NaCoZr2F11 (C2/m) by r²SCAN+U => Bader volume averaged over Na sites 8.3 Å^3, Bader volume averaged over Co sites 9.4 Å^3, Bader volume averaged over Zr sites 9.5 Å^3, Bader volume averaged over F sites 15.8 Å^3